First-principles data

Calculations on Fe4 Ga1 V3 in Pmmm, no. 47 with r2SCAN (remark: doubtful) yield a compression modulus of 125 GPa. Calculations on RaPo3 in P4/mbm with PBEsol yield a compression modulus of 32 GPa. Calculations on Fe5PtPd3Ni in P4mm with PBEsol yield a compression modulus of 206 GPa. Calculations on Al3 Fe12 Ga1 in Imm2, no. 44 with PET-OMat-S (machine-learned potential) yield a compression modulus of 120 GPa. With MACE-MPA-0 (machine-learned potential), we obtain for Ca1 Mg2 O8 P2 in P-3, no. 147 a compression modulus of 79 GPa. Calculations on Mg1 Sc1 Zr2 in Pmm2, no. 25 with PBEsol yield a compression modulus of 66 GPa. Calculations on Ca1 Sn1 Sr1 in F-43m, no. 216 with PBEsol yield a compression modulus of 30 GPa. Calculations on Bi4 I2 O8 Sc1 Yb1 in I4/mmm, no. 139 with MACE-MPA-0 (machine-learned potential) yield a compression modulus of 65 GPa.